Computed values

Na2NiN (space group P-3m1) / r2SCAN / formation enthalpy: -0.16 eV per atom
PbMgO(CO3) (space group Pnma, orthorhombic) / HSE06 / HSE06 Young's modulus: 81 GPa / rigidity modulus: 32 GPa / B_0: 54 GPa / G_min: 12.6 GPa / minimum linear compressibility normalized by volumetric compressibility (β_min/β_V): 17.6 %
LuCuO3 (space group P6_3cm, hexagonal) / r²SCAN+U / calculated density: 8.14 g/cc / energy above the lowest-energy combination of other phases: 80 meV atom⁻¹ / electronic density of states at the Fermi level N(E_F): 0.10 per eV per atom
Ti2V3P5 (space group Pmma, orthorhombic) / r²SCAN+rVV10 / calculated density: 4.57 g/cc / energy above the lowest-energy combination of other phases: 28 meV atom⁻¹ / atomization energy per atom: 5.30 eV per atom / electronic density of states at the Fermi level N(E_F): 0.51 per eV per atom
NdTi5Sb (space group R3m, rhombohedral), no spin / r2SCAN / atomic volume: 21.3 Å³/atom
CoThCl6 (space group P21/c) / r²SCAN+U (remark: the magnetic order is undecided) / net magnetization: 0.38 μB/atom
Ca3AsN (space group Pm-3m, cubic) / HSE06 / calculated E_gap: 1.48 eV
ZrWSe4 (space group P2_1/m, monoclinic) / r²SCAN+rVV10 / net magnetization: 0.00 μB/atom
Hf2Si3Bi2 (space group I4/mmm, tetragonal) / r²SCAN+rVV10 / atomic volume: 20.6 Å³/atom
Fe16Al4Ge3O32 (space group P1, triclinic) / HSE06 / formation enthalpy: -1.94 eV per atom
CoAuO2 (space group P6_3/mmc, hexagonal), (10-11)-oriented surface, no spin / r2SCAN (remark: may be polar) / specific surface energy: 1.45 J m⁻²
Li5Cd2In2Bi5 (space group C2/m, monoclinic) / r²SCAN+rVV10 / formation enthalpy: -0.27 eV per atom
Sr4ZnO5 (space group Pca21) / r2SCAN / net magnetization: 0.00 μB/atom
Nb4CrC4 (space group I4/m) / r2SCAN / net magnetization: 0.00 μB/atom
SrV3NSe4 (space group Cmc21) / r2SCAN (remark: the magnetic order is undecided) / net magnetization: 0.06 μB/atom
TiTaFe4Ge2 (space group P4/mmm) / r2SCAN / calculated density: 9.81 g/cc / energy above the lowest-energy combination of other phases: 118 meV atom⁻¹ / atomization energy per atom: 5.07 eV per atom / electronic density of states at the Fermi level N(E_F): 0.41 per eV per atom